First-principles data

Q: What does HSE give for trigonal CsYW2O8 (P-3m1, No. 164)?
A: The theoretical band-gap energy is 6.28 eV.

Task: estimate the HSE result for orthorhombic sodium trifluorozincate (NaZnF3) (Pnma, No. 62).
Answer: theoretical band-gap energy 6.39 eV

Task: estimate the HSE result for trigonal Ba2SnSb2S6 (P-3, No. 147).
Answer: theoretical band-gap energy 2.42 eV

Task: estimate the HSE result for tetragonal BeCN2 (I-42d, No. 122).
Answer: theoretical band-gap energy 5.80 eV

Task: estimate the r2SCAN+rVV10 result for Na2CdS2 (P2/m).
Answer: theoretical band-gap energy 1.99 eV

Q: What does HSE give for trigonal Th2AsON (P3m1, No. 156)?
A: The theoretical band-gap energy is 1.50 eV.

Task: estimate the optB86b-vdW result for monoclinic Ge5Sb2Te5 (Cm, No. 8).
Answer: theoretical band-gap energy 0.25 eV

Q: What does HSE give for LuYTaVO8 (I-4)?
A: The theoretical band-gap energy is 4.48 eV.

Q: What does HSE06+D3 give for monoclinic KLiPbO2 (C2/m, No. 12)?
A: The theoretical band-gap energy is 3.36 eV.

Task: estimate the HSE result for Pd3BrCl5 (Cm).
Answer: theoretical band-gap energy 2.12 eV

Q: What does HSEsol give for Cd4Br3Cl5 (R3m)?
A: The theoretical band-gap energy is 4.33 eV.

Q: What does GGA-PBE give for monoclinic calcium metatantalate (CaTa2O6) (P2_1/c, No. 14)?
A: The theoretical band-gap energy is 2.96 eV.
Experimentally, CaTa2O6 (phase not stated) has a band gap of 4.0 eV.